First-principles data

DFT-HSE06 predicts that K3AgO (Pm-3m) has a theoretical band gap of 1.4 eV.